Simulation summary

Task: estimate the GGA-PBEsol result for stannite copper zinc tin selenide (biaxially strained by +1.5% in the (001) plane).
Answer: total energy per atom referenced to zero strain 1.879 meV atom⁻¹ and mean biaxial stress (tension positive) 0.869 GPa

Q: What does DFT-LDA give for ZrSiN2O in Cc, no. 9 (remark: without LO-TO splitting)?
A: The maximum zone-center phonon frequency (no LO-TO splitting) is 1022 1/cm.

Q: What does revPBE+D3(BJ) give for Mg2Sb in I4/mmm?
A: The mean density of states in a window of roughly ±0.2 eV centred on EF is 0.274 states/eV per atom.

Task: estimate the r2SCAN+rVV10 result for PMnO3 in P4mm, no. 99 (pressure: 5 GPa).
Answer: calculated bandgap energy 0.00 eV